compound	symmetry	system	theory	remark	result
B2 MgPd	-	+3% uniaxial strain along [001]	r2SCAN	doubtful	ΔE vs. the undeformed cell -3.243 meV atom⁻¹
sinoite (Si₂N₂O)	-	-3% biaxial strain in the (001) plane	MACE-MPA-0 (machine-learned potential)	-	ΔE vs. the undeformed cell 19.53 meV atom⁻¹; mean in-plane stress σ_∥ (positive = tensile) -8.156 GPa
Mo₄S₄SeTe₃	Pm	+1% biaxial strain in the (001) plane, other dimensions held	PET-OMat-S+D3(BJ) (machine-learned potential)	-	ΔE vs. the undeformed cell 2.694 meV atom⁻¹; mean in-plane stress σ_∥ (positive = tensile) 2.032 GPa
Cu4OS	P-43m	-1% uniaxial strain along [111]	PBEsol	-	ΔE vs. the undeformed cell 0.002 meV atom⁻¹; uniaxial tensile stress (negative in compression) 0.012 GPa